| Crystal | Symmetry | Case | Functional | Result |
|---|---|---|---|---|
| Nb3W6Ta2Mo | Immm | at 1.5 GPa | HISS | average DOS within approximately ±0.4 eV of the Fermi level 0.537 states/eV per atom |
| Pd5PtSn8 | P2/m | +1.2% shear strain between [001] and [010] | r2SCAN | average DOS within approximately ±0.4 eV of the Fermi level 0.339 states/eV per atom; total energy per atom referenced to zero strain 0.392 meV/atom; τ 0.494 GPa |
| Cr3GaTiSe8 | R3m | spins parallel | LDA | average DOS within approximately ±0.4 eV of the Fermi level 0.310 states/eV per atom; spin polarization P close to the Fermi level 65.02 %; max. atomic spin moment ms 2.592 Bohr magnetons |
| Pt5Ni | P4/mmm | no spin | HSE06 | average DOS within approximately ±0.4 eV of the Fermi level 1.118 states/eV per atom |
| ZrCoSi | Pnma | - | mBEEF | average DOS within approximately ±0.4 eV of the Fermi level 0.662 states/eV per atom |
| Pd6AuCu2Sn3 | Pmmm | -2.25% biaxial strain in the (010) plane | optB88-vdW | average DOS within approximately ±0.4 eV of the Fermi level 0.455 states/eV per atom |
| CsVSe2 | C2/c | spins ferromagnetic | AM05 | average DOS within approximately ±0.4 eV of the Fermi level 0.601 states/eV per atom; spin polarization P close to the Fermi level -11.22 %; max. atomic spin moment ms 0.411 Bohr magnetons |
| NbMn2Ga | Fm-3m | spins alternating (110) planes | r2SCAN | average DOS within approximately ±0.4 eV of the Fermi level 0.559 states/eV per atom; max. atomic spin moment ms 3.207 Bohr magnetons; E − EFM (FM-initialized reference) 101.9 meV per Mn atom |